Simulation summary

| formula | symmetry | system | functional | remark | result | measured |
|---|---|---|---|---|---|---|
| Mn2SeTe | P3m1 | on the lattice of Cd2SeTe | MACE-MPA-0 (machine-learned potential) | - | elastic stiffness c44 15.35 GPa; Poisson's ratio (Hill) 0.284; polycrystalline longitudinal sound velocity 3.710 km/s; transverse elastic wave velocity in the polycrystal 2.038 km/s; ΘD (elastic) 209.8 K | - |
| HfZr5N6 | No. 189 | - | SevenNet-0 (machine-learned potential) | - | elastic stiffness c44 54.97 GPa; Poisson's ratio (Hill) 0.347; polycrystalline longitudinal sound velocity 6.170 km/s; transverse elastic wave velocity in the polycrystal 2.988 km/s; ΘD (elastic) 421.2 K | - |
| InAlPSb | No. 156 | on the lattice of InGaPSb | BEEF-vdW | - | elastic stiffness c44 21.91 GPa; Poisson's ratio (Hill) 0.267; polycrystalline longitudinal sound velocity 4.521 km/s; transverse elastic wave velocity in the polycrystal 2.547 km/s; ΘD (elastic) 275.8 K | - |
| KInI3 | No. 146 | - | PET-MAD-S 1.6+D3(BJ) (machine-learned potential) | - | elastic stiffness c44 7.20 GPa; Poisson's ratio (Hill) 0.343; polycrystalline longitudinal sound velocity 2.282 km/s; transverse elastic wave velocity in the polycrystal 1.117 km/s; ΘD (elastic) 107.1 K | - |
| CdHgZnSe3 | No. 156 | - | DFT-PBEsol | - | elastic stiffness c44 15.49 GPa; Poisson's ratio (Hill) 0.356; polycrystalline longitudinal sound velocity 3.472 km/s; transverse elastic wave velocity in the polycrystal 1.639 km/s; ΘD (elastic) 184.3 K | - |
| Sb2AsTe | No. 166 | - | PET-OMat-S (machine-learned potential) | - | elastic stiffness c44 38.47 GPa; Poisson's ratio (Hill) 0.386; polycrystalline longitudinal sound velocity 3.626 km/s; transverse elastic wave velocity in the polycrystal 1.563 km/s; ΘD (elastic) 172.7 K | - |
| Sc4Pt2PdCu | R-3m | - | PET-OMat-S (machine-learned potential) | - | elastic stiffness c44 34.29 GPa; Poisson's ratio (Hill) 0.349; polycrystalline longitudinal sound velocity 4.424 km/s; transverse elastic wave velocity in the polycrystal 2.128 km/s; ΘD (elastic) 272.6 K | - |
| FeCoNi2 | I4/mmm | - | EAM (force field) | - | elastic stiffness c44 112.3 GPa; Poisson's ratio (Hill) 0.325 | - |
| WFeIr2 | No. 123 | on the lattice of NbFeIr2 | DFT-HSE06 | doubtful | elastic stiffness c44 159.5 GPa; Poisson's ratio (Hill) 0.270; polycrystalline longitudinal sound velocity 4.984 km/s; transverse elastic wave velocity in the polycrystal 2.799 km/s; ΘD (elastic) 379.8 K | - |
| SiW2AlC2 | P63/mmc | - | SevenNet-l3i5 (machine-learned potential) | - | elastic stiffness c44 37.99 GPa; Poisson's ratio (Hill) 0.443; polycrystalline longitudinal sound velocity 5.560 km/s; transverse elastic wave velocity in the polycrystal 1.778 km/s; ΘD (elastic) 264.4 K | - |
| MgCu3S2Se2 | R3m | - | MACE-MPA-0 (machine-learned potential) | - | elastic stiffness c44 13.32 GPa; Poisson's ratio (Hill) 0.376; polycrystalline longitudinal sound velocity 4.376 km/s; transverse elastic wave velocity in the polycrystal 1.953 km/s; ΘD (elastic) 238.6 K | - |
| Ce2Co2PbGeH2 | No. 99 | - | SevenNet-l3i5 (machine-learned potential) | - | elastic stiffness c44 11.23 GPa; Poisson's ratio (Hill) 0.387; polycrystalline longitudinal sound velocity 3.246 km/s; transverse elastic wave velocity in the polycrystal 1.395 km/s; ΘD (elastic) 185.7 K | - |
| Li2BaSiO4 | No. 121 | on the lattice of Li2BaGeO4 | MACE-MPA-0 (machine-learned potential) | - | elastic stiffness c44 23.04 GPa; Poisson's ratio (Hill) 0.300; polycrystalline longitudinal sound velocity 5.156 km/s; transverse elastic wave velocity in the polycrystal 2.758 km/s; ΘD (elastic) 385.2 K | - |
| Ta2IrO6 | No. 164 | on the lattice of Ru2IrO6 | SevenNet-l3i5 (machine-learned potential) | - | elastic stiffness c44 118.8 GPa; Poisson's ratio (Hill) 0.401; polycrystalline longitudinal sound velocity 6.037 km/s; transverse elastic wave velocity in the polycrystal 2.452 km/s; ΘD (elastic) 388.3 K | - |
| AuIn4 | No. 88 | - | MACE-MPA-0 (machine-learned potential) | - | elastic stiffness c44 7.21 GPa; Poisson's ratio (Hill) 0.403; polycrystalline longitudinal sound velocity 2.464 km/s; transverse elastic wave velocity in the polycrystal 0.994 km/s; ΘD (elastic) 113.8 K | - |
| RhCo3N | No. 221 | - | DFT-PBEsol | - | elastic stiffness c44 96.49 GPa; maximum local spin moment 1.562 μB; Poisson's ratio (Hill) 0.304; polycrystalline longitudinal sound velocity 6.431 km/s; transverse elastic wave velocity in the polycrystal 3.415 km/s; ΘD (elastic) 521.0 K | - |
| WCu4 | R-3m | on the lattice of WPd4 | EAM (force field) | - | elastic stiffness c44 11.07 GPa; Poisson's ratio (Hill) 0.385; polycrystalline longitudinal sound velocity 3.163 km/s; transverse elastic wave velocity in the polycrystal 1.370 km/s; ΘD (elastic) 184.8 K | - |
| Li3LuAs2 | No. 164 | - | DFT-PBEsol | - | elastic stiffness c44 52.47 GPa; Poisson's ratio (Hill) 0.165; polycrystalline longitudinal sound velocity 4.663 km/s; transverse elastic wave velocity in the polycrystal 2.953 km/s; ΘD (elastic) 380.9 K | - |
| MnCu4Hg5 | P4/mmm | - | PET-OMat-S (machine-learned potential) | - | elastic stiffness c44 38.06 GPa; Poisson's ratio (Hill) 0.391 | - |
| Lu6Cu2ZnAg3 | No. 107 | - | SevenNet-l3i5 (machine-learned potential) | - | elastic stiffness c44 24.57 GPa; Poisson's ratio (Hill) 0.356; polycrystalline longitudinal sound velocity 3.237 km/s; transverse elastic wave velocity in the polycrystal 1.530 km/s; ΘD (elastic) 184.6 K | - |
| Hg2CdSeTe2 | P3m1 | - | DFT-PBEsol | - | elastic stiffness c44 12.02 GPa; Poisson's ratio (Hill) 0.361; polycrystalline longitudinal sound velocity 2.952 km/s; transverse elastic wave velocity in the polycrystal 1.378 km/s; ΘD (elastic) 144.6 K | - |
| Sc2AsBi | No. 123 | - | MACE-MPA-0 (machine-learned potential) | - | elastic stiffness c44 34.79 GPa; Poisson's ratio (Hill) 0.244; polycrystalline longitudinal sound velocity 4.450 km/s; transverse elastic wave velocity in the polycrystal 2.591 km/s; ΘD (elastic) 296.2 K | - |
| Mg2HgBeTe4 | No. 156 | - | SevenNet-0 (machine-learned potential) | - | elastic stiffness c44 10.85 GPa; Poisson's ratio (Hill) 0.357; polycrystalline longitudinal sound velocity 3.417 km/s; transverse elastic wave velocity in the polycrystal 1.611 km/s; ΘD (elastic) 170.4 K | - |
| BeHgSiSe4 | No. 82 | on the lattice of BeHgGeSe4 | PET-OMAD-S (machine-learned potential) | - | elastic stiffness c44 32.33 GPa; Poisson's ratio (Hill) 0.240; polycrystalline longitudinal sound velocity 3.555 km/s; transverse elastic wave velocity in the polycrystal 2.078 km/s; ΘD (elastic) 239.8 K | - |
| HgGaSbSe | No. 160 | - | SG4 | - | elastic stiffness c44 20.01 GPa; Poisson's ratio (Hill) 0.307; polycrystalline longitudinal sound velocity 3.428 km/s; transverse elastic wave velocity in the polycrystal 1.808 km/s; ΘD (elastic) 196.8 K | - |
| BaPd3Ni2 | No. 191 | - | PET-OMat-S (machine-learned potential) | - | elastic stiffness c44 51.72 GPa; Poisson's ratio (Hill) 0.314; polycrystalline longitudinal sound velocity 4.206 km/s; transverse elastic wave velocity in the polycrystal 2.192 km/s; ΘD (elastic) 278.3 K | - |
| TaW6Al | No. 123 | - | MACE-MPA-0 (machine-learned potential) | - | elastic stiffness c44 95.27 GPa; Poisson's ratio (Hill) 0.349; polycrystalline longitudinal sound velocity 5.005 km/s; transverse elastic wave velocity in the polycrystal 2.410 km/s; ΘD (elastic) 319.4 K | - |
| Zr4CuIn3 | No. 123 | - | SevenNet-0 (machine-learned potential) | - | elastic stiffness c44 43.38 GPa; Poisson's ratio (Hill) 0.386; polycrystalline longitudinal sound velocity 4.235 km/s; transverse elastic wave velocity in the polycrystal 1.825 km/s; ΘD (elastic) 221.4 K | - |
| Sc3In | Pm-3m | - | DFT-r2SCAN | - | elastic stiffness c44 43.91 GPa; Poisson's ratio (Hill) 0.276; polycrystalline longitudinal sound velocity 4.927 km/s; transverse elastic wave velocity in the polycrystal 2.742 km/s; ΘD (elastic) 318.9 K | Sc3In (P63/mmc): Debye temperature = 343 K (from elastic constants, sound velocity) |
| MnTiMoCo | P4mm | - | PET-OMat-S (machine-learned potential) | - | elastic stiffness c44 67.80 GPa; Poisson's ratio (Hill) 0.296; polycrystalline longitudinal sound velocity 5.637 km/s; transverse elastic wave velocity in the polycrystal 3.034 km/s; ΘD (elastic) 423.4 K | - |
| ZnGa2GeO6 | P-3m1 | - | SevenNet-l3i5+D3(BJ) (machine-learned potential) | - | elastic stiffness c44 24.46 GPa; Poisson's ratio (Hill) 0.298 | - |
| Cu2Ag | I4/mmm | - | EAM (force field) | - | elastic stiffness c44 61.08 GPa; Poisson's ratio (Hill) 0.401; polycrystalline longitudinal sound velocity 4.048 km/s; transverse elastic wave velocity in the polycrystal 1.647 km/s; ΘD (elastic) 230.2 K | - |